{"compound": "an N vacancy with added O near the interface of Si3N4 on the polar faces of GaN", "system": "1.4 Å into the amorphous Si3N4 from interface 2, the N face, (000-1), of GaN against Si3N4", "method": "r2SCAN", "remark": "one site in one model; not checked against measurements", "passivation energy referenced to molecular O2 (negative = exothermic, EF at mid-gap of GaN) [eV]": -4.99, "passivation reaction energy (negative if exothermic) from H2O, releasing H2 (Fermi level at mid-gap of GaN) [eV]": -2.51}
{"compound": "an N vacancy with added O near the interface of Si3N4 on the polar faces of Al0.25Ga0.75N", "system": "1.4 Å into the amorphous Si3N4 from interface 2, the N face, (000-1), of Al0.25Ga0.75N against Si3N4", "method": "HISS", "remark": "one site in one model; not checked against measurements", "passivation energy referenced to molecular O2 (negative = exothermic, EF at mid-gap of Al0.25Ga0.75N) [eV]": -5.26, "passivation reaction energy (negative if exothermic) from H2O, releasing H2 (Fermi level at mid-gap of Al0.25Ga0.75N) [eV]": -2.50}